Task: estimate the rev-vdW-DF2 result for H2O adsorbed on the clean TiN(100) surface (not dissociated, surface concentration 0.86E14 cm-2).
Answer: shortest O(adsorbate)-Ti(surface) bond length 2.31 Å